DFT results

We ran ωB97X-D3(BJ) on gaseous Si(O)MeF⁺ (doublet, cation of: fluoro(methyl)oxosilicon) and found that its methyl Hirshfeld spin population is 0.02 and its Hirshfeld spin density on F is 0.01.
We ran ωB97X-D3(BJ) on gaseous RuCpMe(CO)⁺ (doublet, cation of: carbonyl(cyclopentadienyl)(methyl)ruthenium) and found that its methyl Hirshfeld spin population is 0.08 and its Hirshfeld spin population of the CO ligand is 0.04.
We ran ωB97X-D3(BJ) on gaseous MoCpMe(CO)⁻ (doublet, anion of: carbonyl(cyclopentadienyl)(methyl)molybdenum) and found that its methyl Hirshfeld spin population is 0.02 and its Hirshfeld spin population of the CO ligand is -0.01.
When gaseous MoO2MeCl⁻ (doublet, anion of: chloro(methyl)dioxomolybdenum) is calculated with ωB97X-D3(BJ), the methyl Hirshfeld spin population is 0.05 and the Hirshfeld spin density on Cl is 0.08.
When gaseous BHMeCl⁻ (doublet, anion of: chloro(methyl)borane) is calculated with ωB97X-D3(BJ) (remark: the ion is at best metastable), the methyl Hirshfeld spin population is 0.14 and the Hirshfeld spin density on Cl is 0.10.